Computed values

formula, symmetry, case, theory, result
trigonal C1 Mg2 N1 Ti4, "P-3m1, trigonal", -, DFT (PBEsol), electronic DOS in a window of about ±0.4 eV centered on the Fermi energy 0.710 states/eV per atom
CrIr7, Fm-3m, "Ni substituting for Cr, 1 in 4", DFT (PBEsol), electronic DOS in a window of about ±0.4 eV centered on the Fermi energy 0.911 states/eV per atom; spin polarization around the Fermi energy 7.43 %; largest atomic spin magnetic moment 1.474 Bohr magnetons
hexagonal N2 Nb1 Zr1, "P6_3mc, hexagonal", -, DFT (PBEsol), electronic DOS in a window of about ±0.4 eV centered on the Fermi energy 0.389 states/eV per atom
cubic Cu2 O1 Ti4, "Fd-3m, cubic", -, AM05, electronic DOS in a window of about ±0.4 eV centered on the Fermi energy 0.970 states/eV per atom; spin polarization around the Fermi energy -2.25 %; largest atomic spin magnetic moment 0.115 Bohr magnetons